Computed values

With WC, we obtain for tetragonal Co$_{5}$AlIn$_{2}$ (I4/mmm, #139) (remark: doubtful: it includes the strain energy of another functional's geometry) a mixing enthalpy with respect to Im-3m Co$_{5}$Al$_{3}$ and Im-3m Co$_{5}$In$_{3}$ of 47.69 meV per atom.